## silicon (Si), substitutional Zn adjacent to interstitial Cr, charge -1, spin 5/2, about C3v symmetry, nucleus: Si with 4 Si at 2.36 Å, 4.59 Å from the atom with the most spin, mean of 3 alike
HSE06 results
remark: the isotropic part lacks core polarization
isotropic ²⁹Si hyperfine coupling a: -3.57 MHz
axial ²⁹Si hyperfine coupling b (A∥ = a + 2b): -0.19 MHz

## 4H-silicon carbide, substitutional vanadium on the Si site adjacent to interstitial H, 4H polytype, charge -1, spin 1/2, on the hexagonal site of Si, about Cs symmetry, nucleus: Si with 4 C at 1.85 to 1.89 Å, 3.09 Å from the atom with the most spin, mean of 2 alike
PBEsol on HSE06 geometries results
remark: a mean over unlike nuclei or directions; the isotropic part lacks core polarization
isotropic ²⁹Si hyperfine coupling a: -19.4 MHz
axial ²⁹Si hyperfine coupling b (A∥ = a + 2b): -1.12 MHz